Calculated properties

Task: estimate the r2SCAN+rVV10 result for originally unterminated anatase TiO2(101) in which 2.6 oxygen atoms per nm² have each been exchanged for 2 chlorine (in-plane supercell area: 1.16 nm2).
Answer: highest occupied energy level of the slab with respect to vacuum -8.33 eV and lowest unoccupied state of the slab, referenced to the vacuum level -5.92 eV

Q: What does HSE06//r2SCAN+rVV10 give for mixed H/Br-terminated Si(100)-(2×1), made from the one-H-per-dimer-atom surface by replacing 6.8 H per nm² with Br (in-plane supercell area: 1.18 nm2) (remark: r2SCAN+rVV10 missed its lab check on level shifts)?
A: The highest occupied energy level of the slab with respect to vacuum is -6.23 eV and the lowest unoccupied state of the slab, referenced to the vacuum level is -4.54 eV.

Q: What does r2SCAN+rVV10 give for the etch step (*N)2SiF2 + HCl(g) → (*N)SiClF2 + *NH (HCl breaking the Si-N back bond; once the site has reacted with 1 HF; the site also has a dative bond to *NH2) on β-Si3N4(0001) surface with 6.0 OH groups and 6.0 NH groups per nm² (lateral cell size: 1.50 nm²) (remark: one edge is a state of the slab's back; the surface is metastable, as it has a lower form)?
A: The highest occupied level of the slab relative to the vacuum level before reaction is -6.40 eV and the lowest unoccupied level of the slab relative to the vacuum level before reaction is -1.77 eV.

Task: estimate the r2SCAN+rVV10 result for a full inhibitor layer of butanethiol (bound by BuSH + OH* → C4H9S* + H2O) on amorphous InGaZnO4 with 6.9 OH per nm² (1.16 nm² cell, 5.2 molecules per nm²) (remark: one patch of a glass that a learned potential made; the slab has a lower form).
Answer: vacuum-aligned highest occupied level of the slab -4.68 eV and vacuum-referenced conduction band minimum (CBM) of the slab -3.83 eV

Q: What does r2SCAN+rVV10 give for the etch step *AlCl + *OH + HF(g) + HF(g) → *AlCl-F + HF(g) + H2O(g) (HF turning OH into H2O, with a second HF as the proton's relay) on chlorinated α-Al2O3(0001), with 5.1 terminal Cl and 5.1 bridging OH per nm² (1.37 nm² cell)?
A: The highest occupied level of the slab relative to the vacuum level before reaction is -8.77 eV, the lowest unoccupied level of the slab relative to the vacuum level before reaction is -2.81 eV and the out-of-plane dipole change per cell at the transition state (relative to the surface before reaction, positive outwards) is -0.07 e Å.

Q: What does r2SCAN+rVV10 give for a full inhibitor layer of isopropanol (bound by iPrOH + OH* → C3H7O* + H2O) on amorphous HfO2 with 6.7×10¹⁴ OH/cm² (A = 1.19 nm², θ = 5.0 molecules nm⁻²) (remark: one patch of a glass that a learned potential made; the full layer is unfavourable at 200 °C and 100 Pa)?
A: The vacuum-aligned highest occupied level of the slab is -5.35 eV and the vacuum-referenced conduction band minimum (CBM) of the slab is -1.03 eV.

Q: What does r2SCAN+rVV10 give for the etch step (*Ge)2(*GeH)GeH + H2O(g) → (*Ge)2(*GeH)Ge(OH) + H2(g) (H2O replacing H) on Ge(100)-(2×1), with one H on each dimer atom (1.28 nm² cell) (remark: its k-points omit Γ, so the gap may be too wide)?
A: The highest occupied level of the slab relative to the vacuum level before reaction is -4.92 eV, the lowest unoccupied level of the slab relative to the vacuum level before reaction is -3.54 eV and the highest occupied energy level of the slab relative to vacuum after the reaction step and removal of any gaseous product is -4.95 eV.

Task: estimate the r2SCAN+rVV10 result for α-cristobalite SiO2(101) carrying 4.9 Q3 silanols per nm², with 1.2 OH per nm² exchanged for F (in-plane supercell area: 1.63 nm2).
Answer: highest occupied energy level of the slab with respect to vacuum -8.35 eV and lowest unoccupied state of the slab, referenced to the vacuum level -1.64 eV

Task: estimate the HSE06//r2SCAN+rVV10 result for fluorinated In2O3(111) in the bixbyite structure, with 3.4 bridging F nm⁻², after replacing 2.3 O nm⁻² by 2 F each (in-plane supercell area: 1.78 nm2) (remark: a rebuilt layer, which a real surface needn't reach).
Answer: highest occupied energy level of the slab with respect to vacuum -8.27 eV and lowest unoccupied state of the slab, referenced to the vacuum level -5.46 eV

Q: What does r2SCAN+rVV10 give for the etch step (*N)(*O)2Si(NH2) + HF(g) + H2O(g) → (*N)(*O)2SiF + H2O(g) + NH3(g) (HF replacing NH2, with H2O as the proton's relay) on amorphous Si2N2O with 1.7 NH2, 3.4 OH and 3.4 NH per nm² (at the Si that starts bonded to O at 1.63, O at 1.64, N at 1.71 and N at 1.72 Å, whose 1.71 Å bond breaks, 1.18 nm² cell) (remark: its edge-sharing tetrahedra may be unusually reactive; one patch of a glass that a learned potential made; one site of one small amorphous model; the surface is metastable, as it has a lower form)?
A: The highest occupied energy level of the slab relative to vacuum after the reaction step and removal of any gaseous product is -6.01 eV, the lowest unoccupied orbital energy ε_LUMO of the slab relative to E_vac (post-step, any volatile product removed) is -1.53 eV and the Δμ⊥ per cell (outward positive, post-step minus pre-step surface, any gas product gone) is -0.28 e Å.

Q: What does r2SCAN+rVV10 give for F-adsorbed diamond(100) (θ = 4.0 F/nm², clean starting surface: 2×1, symmetric dimers) (in-plane supercell area: 1.01 nm2) (remark: r2SCAN+rVV10's magnetism here may be an artefact; this method missed its lab check on level shifts)?
A: The highest occupied energy level of the slab with respect to vacuum is -6.58 eV and the lowest unoccupied state of the slab, referenced to the vacuum level is -4.46 eV.

Task: estimate the r2SCAN+rVV10 result for an inhibitor layer of pyridine (bound by pyridine + H* → C5H6N*) on amorphous WO3 with 4.1 OH/nm² (model of the native oxide on W) (A = 1.46 nm², θ = 0.7 molecules nm⁻²) (remark: one patch of a glass that a learned potential made; this layer may not form).
Answer: vacuum-aligned highest occupied level of the slab -6.99 eV and vacuum-referenced conduction band minimum (CBM) of the slab -4.21 eV

Q: What does r2SCAN+rVV10 give for the etch step *Ga + *OH + HCl(g) + H2O(g) → *Ga-Cl + H2O(g) + H2O(g) (HCl turning OH into H2O, with H2O as the proton's relay) on OH/H-terminated GaN(10-10) (one OH per surface Ga, one H per surface N) (lateral cell size: 0.99 nm²)?
A: The highest occupied energy level of the slab relative to vacuum after the reaction step and removal of any gaseous product is -6.80 eV, the lowest unoccupied orbital energy ε_LUMO of the slab relative to E_vac (post-step, any volatile product removed) is -3.91 eV and the Δμ⊥ per cell (outward positive, post-step minus pre-step surface, any gas product gone) is -0.15 e Å.

Q: What does r2SCAN+rVV10 give for an inhibitor layer of butanal (bound by butanal → C4H8O*) on native copper oxide modeled as Cu2O(100) with 5.6 bridging OH nm⁻² (A = 1.43 nm², θ = 0.7 molecules nm⁻²) (remark: sensitive to the site; this layer may not form)?
A: The vacuum-aligned highest occupied level of the slab is -4.05 eV and the vacuum-referenced conduction band minimum (CBM) of the slab is -2.91 eV.

Q: What does r2SCAN+rVV10 give for initially pristine wurtzite-phase ZnO (10-10) after 1 O → 2 F exchange at 3.0 O per nm² (in-plane supercell area: 1.34 nm2)?
A: The highest occupied energy level of the slab with respect to vacuum is -6.82 eV and the lowest unoccupied state of the slab, referenced to the vacuum level is -5.52 eV.

Task: estimate the r2SCAN+rVV10 result for the etch step HBr(g) → Br (on 2 Zr) + H (on 1 O) (HBr splitting its H-Br bond, starting over Zr and O) on monoclinic ZrO2 (001) surface without adsorbates (lateral cell size: 1.07 nm²) (remark: the surface is metastable, as it has a lower form).
Answer: highest occupied level of the slab relative to the vacuum level before reaction -7.34 eV, lowest unoccupied level of the slab relative to the vacuum level before reaction -3.37 eV and change in outward dipole moment per cell from the initial surface to the adsorbed products -0.10 e Å

Q: What does HSE06-D3(BJ)//r2SCAN+rVV10 give for SrF2(111) (1.29 nm² cell)?
A: The highest occupied energy level of the slab with respect to vacuum is -9.22 eV and the lowest unoccupied state of the slab, referenced to the vacuum level is -0.90 eV.

Q: What does r2SCAN+rVV10 give for amorphous AlOF (in a rebuilt form of the surface, 1.39 nm² cell) (remark: one site of one small amorphous model)?
A: The highest occupied energy level of the slab with respect to vacuum is -8.21 eV and the lowest unoccupied state of the slab, referenced to the vacuum level is -3.55 eV.

Q: What does r2SCAN+rVV10 give for the etch step (*Ge)(*GeH)(*Si)SiH + H2O(g) → (*Ge)(*GeH)SiH(OH) + *SiH (H2O breaking the Si-Si back bond) on Si0.5Ge0.5(100)-(2×1), with one H on each dimer atom (at the Si that starts bonded to H at 1.49, Si at 2.36, Ge at 2.40 and Ge at 2.45 Å, whose 2.36 Å bond breaks, 1.22 nm² cell) (remark: its k-points omit Γ, so the gap may be too wide; one random arrangement of the alloy)?
A: The highest occupied level of the slab relative to the vacuum level before reaction is -5.06 eV and the lowest unoccupied level of the slab relative to the vacuum level before reaction is -3.38 eV.

Task: estimate the r2SCAN+rVV10 result for the etch step *Al + *OH + HF(g) + HF(g) → *Al-F + HF(g) + H2O(g) (HF turning OH into H2O, with a second HF as the proton's relay) on AlN(0001) surface with three quarters of its outermost Al atoms capped by OH and the remainder by H2O (lateral cell size: 1.00 nm²) (remark: one edge is a state of the slab's back; the polar slab has an unscreened field; the surface is metastable, as it has a lower form).
Answer: highest occupied level of the slab relative to the vacuum level before reaction -6.92 eV and lowest unoccupied level of the slab relative to the vacuum level before reaction -3.44 eV

Task: estimate the r2SCAN+rVV10 result for the reaction As4(g) → As4* (adsorption of a growth species) on clean GaP(001)-2×4 with mixed dimers (computational cell spanning 2.36 nm^2) (remark: its k-points omit Γ, so the gap may be too wide).
Answer: highest occupied level of the slab (before adsorption, relative to vacuum) -4.89 eV, lowest unoccupied level of the slab (before adsorption, relative to vacuum) -3.42 eV, highest occupied level of the slab (with the molecule adsorbed, relative to vacuum) -4.79 eV and lowest unoccupied level of the slab (with the molecule adsorbed, relative to vacuum) -3.50 eV